Computed values

Within PBEsol, the neutral point defect Au_Ni (next to 2 Au, 4 Ni and 6 Zn) in Ni₆AuZn₅ in P2/m (24-atom simulation cell) is found to have a DOS near E_F (about ±0.4 eV) of 0.402 states/eV per atom.
Within mTASK, Zn substituting for In in Ti4InSnC2 in P-6m2 (1 in 4) is found to have a DOS near E_F (about ±0.4 eV) of 0.346 states/eV per atom.
Within r²SCAN+SOC, the point defect Sb_Sn in fluorite-type PtSn₂ (on 1 of 16 sublattice sites) (remark: doubtful: it includes the strain energy of another functional's geometry) is found to have a substitutional energy of 0.46 eV.
WSiC₂ in R3m was studied in PBEsol, where its DOS near E_F (about ±0.4 eV) equals 0.418 states/eV per atom.